First-principles data

When an O vacancy in amorphous InGaZnO4 of low density (4.75 g/cm³) (168-atom sample no. 6, Fermi level at the conduction band minimum, against ½O2) is calculated with r²SCAN (remark: a learned potential made the glass; not checked against measurements), the combined formation (lowest) and long-range migration energy, E_f + Eb, in the +2 charge state is 4.23 eV.